At the r2SCAN+rVV10 level, the (112) Cu2RhZr surface (space group I4/mmm, tetragonal) shows a WF of 4.54 eV.
According to r²SCAN, TiEu2O4 (space group I4/mmm, tetragonal) has a ΔEf of -3.36 eV/atom.
At the r2SCAN+rVV10 level, the (100) surface of CsDyHgTe3 (space group Cmcm) (against: water) (remark: a learned potential puts a cut that couldn't be used 0.06 J/m² lower; 4f levels left out) shows a semilocal ionisation potential IP = E_vac − EV of 4.37 eV and an electron affinity (semilocal DFT) of 3.08 eV.
At the r²SCAN level, AuAgS (space group P2_1/m, monoclinic) shows a ΔEf of -0.10 eV/atom.
According to r²SCAN, Y2Ru (space group I4/mcm) has a D_calc of 6.32 g/cm3, a formation energy with respect to competing phases of 30 meV per atom, an atomisation energy per atom of 5.14 eV/atom and an electronic DOS g(EF) of 0.62 per eV per atom.
At the HSE level, GaInHgO4 (space group Imma, orthorhombic) shows a calculated band gap of 1.74 eV.
According to r2SCAN+rVV10, Cd3TeS2 (space group Cc) has a V/N of 27.9 Å3/atom.
According to r2SCAN+rVV10, MgLa3O (space group Pm-3m, cubic) has a shear elastic modulus of 35 GPa and an elastic modulus (E) of 89 GPa.
At the HSE level, CdKRb3Cl6 (space group R-3c, rhombohedral) shows a calculated direct band gap of 5.66 eV.
At the HSE06+D3 level, GaInCuAgTe4 (space group I-4, tetragonal) shows a calculated band gap of 1.27 eV.
At the a search for surface states (r2SCAN) level, Bi2Ba3O8 (space group R-3m, rhombohedral) (remark: may differ on a face or cut of like energy; the crystal distorts in a learned potential) shows a calculated energy depth to which empty surface states extend into the bandgap of 0.00 eV, a calculated extension of filled surface states into the gap from the valence band edge of 0.43 eV and a calculated portion of the bandgap spanned by surface states of 0.43 eV.
According to r²SCAN, the (010) surface of AgBiCl4 (space group C2/c) has a specific surface energy of 0.13 J/m².
According to r²SCAN, SnRu (space group P2_13, cubic) has a D_calc of 10.65 g/cm3, a formation energy with respect to competing phases of 89 meV per atom and an atomisation energy per atom of 4.81 eV/atom.
At the r²SCAN level, the (113) Pd9Ti2Sb surface (space group P4/mmm, tetragonal) shows a specific surface energy of 1.52 J/m².
At the r²SCAN level, C15b Ni4MgGd shows a magnetization M of 1.06 Bohr magnetons per atom.
According to r2SCAN+rVV10, Ag15AuSn8Te16Se8 (space group P1) has a magnetization M of 0.00 Bohr magnetons per atom.
According to r²SCAN, CoMn2Ti2S8 (space group C2/m) has an elongation of the equilibrium crystal shape of 1.15, a flatness of the equilibrium crystal shape of 1.42, an area fraction of the dominant facet family in the Wulff shape of 40 %, a mean specific surface energy of the Wulff polyhedron of 0.40 J/m², an E_form (5 nm NP) of -1.022 eV/atom and a Wulff shape sphericity Ψ of 0.87.
According to HSE, zinc-blende GeSi (space group F-43m, cubic) has a calculated direct band gap of 2.50 eV, a calculated Eg (with SOC) of 1.04 eV, a D_calc of 3.91 g/cm3 and a formation energy with respect to competing phases of 18 meV per atom. Experiment gives Si0.5Ge0.5 (alloy, amorphous) an optical gap of 1.45 eV (film, hydrogenated a-Si,Ge:H, about 50 at.% Ge, glow discharge, Tauc plot).
At the r²SCAN level, Mg56Si7N48Te (space group F222, orthorhombic) shows a magnetization M of 0.00 Bohr magnetons per atom.
According to r²SCAN, the (115) GaNi15Mn4 surface (space group P4/mmm, tetragonal) has an energy of adsorption of H2O (r²SCAN meta-GGA) of -0.53 eV, an energy of adsorption of NH3 (r²SCAN meta-GGA) of -0.78 eV and a r²SCAN relative adsorption energy ΔΔE_ads(H2O − NH3) of 0.259 eV.
According to r2SCAN+U, Mg2VO4 (space group I41/amd) has a V/N of 10.3 Å3/atom.
According to TASK, Cu2ZnSiTe4 (space group I-4) has a calculated direct–fundamental bandgap difference (TASK) of 0.21 eV.
At the r²SCAN level, Mn3Sc2Si (space group P6_3/mmc, hexagonal) shows a V/N of 16.1 Å3/atom.
At the r2SCAN+rVV10 level, Mo7AgSe16 (space group Cm, monoclinic) shows a shear elastic modulus of 26 GPa and an elastic modulus (E) of 66 GPa.